We ran HSE06 on a substitutional S impurity at the C site adjacent to a substitutional vanadium impurity at the Si site in 4H-silicon carbide (4H polytype, charge 0, spin 3/2, on the quasi-cubic site of C and the quasi-cubic site of Si, about Cs symmetry, nucleus: Si with 4 C at 1.81 to 1.91 Å, 3.2 Å from the atom with the most spin, mean of 2 alike) and found that its Voronoi spin population of the atom is 0.029 electrons, its PAW-sphere s spin population of the atom is 0.006 electrons, its spin-up minus spin-down p occupation in the atom's PAW sphere is 0.004 electrons and its d-orbital spin population in the atom's PAW sphere is 0.005 electrons.

We ran PBEsol on HSE06 geometries on C on O's site next to a vacancy of O in HfO2 [Pca21] (charge +3, spin 1/2, on the O site with 3 Hf at a mean 2.10 Å and the O site with 4 Hf at a mean 2.18 Å, about C1 symmetry, nucleus: Hf with 6 O at 2.03 to 2.22 Å and 1 C at 2.32 Å, 2.32 Å from the atom with the most spin) (remark: the electron may be partly the host's own) and found that its Voronoi spin population of the atom is 0.020 electrons.

When a substitutional Au atom adjacent to a substitutional Sb atom (AuSi–SbSi) in Si (silicon) (charge 0, spin 1, about C3v symmetry, nucleus: Si with 4 Si at 2.36 Å, 5.9 Å from the atom with the most spin, mean of 6 alike) is calculated with DD-PBE0 on HSE06 geometries (remark: the ground state is unsure), the Voronoi spin population of the atom is 0.034 electrons.